1. Ca2Pd6Sb3 in P-62m: r2SCAN meta-GGA ρλ along the worst axis 38.2 ×10⁻¹⁶ Ω m²
2. Mn1 Nb1 Ni4 in C2/m, no. 12: r2SCAN meta-GGA ρλ along the worst axis 39.8 ×10⁻¹⁶ Ω m²
3. Co1 La1 N1 in P4_2/mmc, no. 131: r2SCAN meta-GGA ρλ along the worst axis 970 ×10⁻¹⁶ Ω m²
4. La8As3P3N in R-3m: r2SCAN+rVV10 ρλ along the worst axis 38.4 ×10⁻¹⁶ Ω m², current spin polarization -8 %
5. scandium monochloride in R-3m, no. 166: r2SCAN+rVV10 ρλ along the worst axis 116 ×10⁻¹⁶ Ω m², current spin polarization 35 %
6. CaYB12 in P4/mmm: r2SCAN meta-GGA ρλ along the worst axis 40.2 ×10⁻¹⁶ Ω m²
7. Ag3 Pd4 Sn1 in I4/mmm, no. 139: r2SCAN meta-GGA ρλ along the worst axis 17.4 ×10⁻¹⁶ Ω m²
8. LaNi2Au3 in P6/mmm: r2SCAN meta-GGA ρλ along the worst axis 26.9 ×10⁻¹⁶ Ω m²
9. Ca1 Mg2 Ni1 Sr1 in P4/mmm, no. 123: r2SCAN meta-GGA ρλ along the worst axis 21.9 ×10⁻¹⁶ Ω m², current spin polarization 7 %
10. B1 Bi2 Ti6 in P-62m, no. 189: r2SCAN meta-GGA ρλ along the worst axis 98.1 ×10⁻¹⁶ Ω m²
11. Cd1 Sn3 Sr2 Zn4 in P-4m2, no. 115: r2SCAN meta-GGA ρλ along the worst axis 79.6 ×10⁻¹⁶ Ω m²
12. Y6MnTe2 in P-62m: r2SCAN+rVV10 ρλ along the worst axis 63.2 ×10⁻¹⁶ Ω m², current spin polarization -14 %
13. Co2 I8 Pu1 in P-1, no. 2: r2SCAN+U+rVV10 ρλ along the worst axis 309 ×10⁻¹⁶ Ω m², current spin polarization 100 %
14. Bi2 Sb1 Se3 Y6 in C2/m, no. 12: r2SCAN+rVV10 ρλ along the worst axis 24.3 ×10⁻¹⁶ Ω m²
15. Hf1 Ir2 Pd1 in P4/mmm, no. 123: r2SCAN meta-GGA ρλ along the worst axis 12.1 ×10⁻¹⁶ Ω m²
16. Au3 Ba2 Pd1 Sb4 in P-4m2, no. 115: r2SCAN+rVV10 ρλ along the worst axis 42.9 ×10⁻¹⁶ Ω m²
17. Mo2 Nb1 W1 in P4/mmm, no. 123: r2SCAN meta-GGA ρλ along the worst axis 8.25 ×10⁻¹⁶ Ω m²
18. Lu2Zn17 in P63/mmc: r2SCAN meta-GGA ρλ along the worst axis 20.4 ×10⁻¹⁶ Ω m²
19. Ge3 Ir4 Sr2 Ta1 in P-4m2, no. 115: r2SCAN meta-GGA ρλ along the worst axis 140 ×10⁻¹⁶ Ω m²
20. Bi4 Pd1 in P4/nbm, no. 125: r2SCAN+rVV10 ρλ along the worst axis 16.5 ×10⁻¹⁶ Ω m²
21. Al1 Ca2 Pd4 Si3 in P-4m2, no. 115: r2SCAN meta-GGA ρλ along the worst axis 18.6 ×10⁻¹⁶ Ω m²
22. W2CrMn5B2 in P4/mbm: r2SCAN meta-GGA ρλ along the worst axis 33.0 ×10⁻¹⁶ Ω m²
23. Pd7 Y3 in C2/m, no. 12: r2SCAN meta-GGA ρλ along the worst axis 22.0 ×10⁻¹⁶ Ω m²
24. Ag2 Pd9 Y1 in P4/mmm, no. 123: r2SCAN meta-GGA ρλ along the worst axis 15.8 ×10⁻¹⁶ Ω m²